DFT results

Crystal; Symmetry; Method; RI (long-wavelength limit); ion-clamped dielectric constant; Index of refraction n for 589 nm light; Static electronic birefringence; Double refraction for 589 nm light; Optical absorption edge at 1 μm⁻¹ (direct transitions only) [eV]
Sr2OsO5(OH); P1; r2SCAN shifted to the HSE06 gap; 2.15; 4.63; 2.29; 0.202; 0.143; 1.70
AgNb2O6; No. 14; r2SCAN shifted to the HSE06 gap; 2.74; 7.53; 2.14; 0.427; 0.124; 1.94